Computed values

HgZn3O4 [Pmn21, #31], fluorine at the oxygen position (site 2 of 3), 1-in-16 replacement | r2SCAN+D3(BJ) (remark: doubtful) | substitution energy -1.0 eV
tungsten dinitride (WN2) [Fd-3m, #227], tantalum at the tungsten position, 1-in-8 replacement | r2SCAN | substitution energy -0.1 eV
La4PdAg3 [P4/mmm, #123], platinum at the silver position (14-fold site), 1-in-12 replacement | r2SCAN+D3(BJ)-ATM+SOC (remark: doubtful: it includes the strain energy of another functional's geometry) | substitution energy -1.9 eV
Na4RuH6 [R-3c], Rh substituting for Ru, 1 in 4 | HSE06 (remark: doubtful: it includes the strain energy of another functional's geometry) | substitution energy 0.9 eV